Calculated properties

We ran optB88-vdW//rev-vdW-DF2 on the reaction Pt(CH3)(Cp)* → Pt(CH3)* + (Cp)* on Pt(111) (remark: this method puts whole depositions too far uphill; an adsorbate's ring lies on the surface, and has nearly left its metal) and found that its reaction energy with each species adsorbed separately is -0.15 eV.
When HCOOH* → HCOO* + H* on Ru(0001) with 1.3 chd per nm² (1.59 nm² cell, chd: 1,3-cyclohexadiene) is calculated with rev-vdW-DF2 (remark: not checked against measurements; the search may have missed a lower arrangement of the layer), the reaction energy with each species adsorbed separately is -1.20 eV.